DFT results

Ir (space group Fm-3m), boron interstitial migration, exposed to B2H6 and H2 at 1 bar each, extrapolated from infinite dilution, ignoring compound formation by RPBE + harmonic transition-state theory on rescaled r2SCAN geometries and vibrations (remark: the same calculation in r2SCAN missed its lab check on diffusivities) → common logarithm of the permeability coefficient in atoms per metre per second at 100 °C -12.3